First-principles data

Within r²SCAN+rVV10, CdSiO3 in Pmma is found to have an electron effective mass m* of 0.37 m_0.

lanthanum aluminum silicide (La₂AlSi₂) in Immm was studied in PBEsol, where its θ_D from the mean sound velocity equals 352.5 K.

Mg2Ti2Ir2InAl in P-4m2 (-0.5% biaxial strain in the (001) plane) was studied in WC (remark: doubtful), where its electron effective mass m* equals 1.70 m_0.

Within r²SCAN+D3(BJ), ordered WVS₂.₅Te₁.₅ in Pm is found to have a shortest center-to-vertex distance in the V coordination polyhedron of 2.306 angstrom and a longest center-to-vertex distance in the V coordination polyhedron of 2.387 angstrom.